## GaMgF5 (C2/c)
MACE-MPA-0 (machine-learned potential) results
frequency of the lowest Γ-point optical mode (negative values denote imaginary frequencies): -69.23 cm-1

## ZnPb2Se2Te (I-4m2)
AM05 results
frequency of the lowest Γ-point optical mode (negative values denote imaginary frequencies): -27.94 cm-1

## Ga2Ni2Se5 (P-3m1)
DFT-LDA results
frequency of the lowest Γ-point optical mode (negative values denote imaginary frequencies): 30.67 cm-1

## Al3PtW2 (R-3m)
EAM (force field) results
remark: doubtful: it relaxed to a cell whose proportions differ from the given one's by over 8%
frequency of the lowest Γ-point optical mode (negative values denote imaginary frequencies): 70.33 cm-1

## MoZr2Ge2 (P4/mbm)
DFT (PBEsol) results
frequency of the lowest Γ-point optical mode (negative values denote imaginary frequencies): 70.50 cm-1

## In4GaP5 (R-3m)
MACE-MPA-0 (machine-learned potential) results
frequency of the lowest Γ-point optical mode (negative values denote imaginary frequencies): 51.23 cm-1

## RhAlCu2 (Pmm2)
DFT (PBEsol) results
frequency of the lowest Γ-point optical mode (negative values denote imaginary frequencies): 84.40 cm-1

## Li2SiO3 (Cmc2_1), ε_[010] = +2.4%, uniaxial
DFT (PBEsol) results
frequency of the lowest Γ-point optical mode (negative values denote imaginary frequencies): 202.0 cm-1
⟨ε_∞⟩: 2.714
polarization-averaged long-wavelength refractive index: 1.647
experiment: unstrained Li2SiO3 (Cmc21): refractive index = 1.604 (greatest principal value)

## Sc2H2ClBr3 (P3m1)
PET-MAD-S 1.6+D3(BJ) (machine-learned potential) results
frequency of the lowest Γ-point optical mode (negative values denote imaginary frequencies): 23.65 cm-1

## SnAgMn2Te4 (I-42m)
MACE-MPA-0 (machine-learned potential) results
frequency of the lowest Γ-point optical mode (negative values denote imaginary frequencies): 36.46 cm-1

## CoCr5 (Cmmm)
PET-OMat-S (machine-learned potential) results
frequency of the lowest Γ-point optical mode (negative values denote imaginary frequencies): 147.1 cm-1

## AlAuS2 (R3m)
DFT-LDA results
frequency of the lowest Γ-point optical mode (negative values denote imaginary frequencies): -75.95 cm-1
strong-absorption onset (α = 10 μm⁻¹): 1.987 eV
power reflection coefficient at 589 nm: 39.11 %
n at 589 nm: 4.232
extinction coefficient k at 589 nm: 0.654
n at 193 nm: 2.479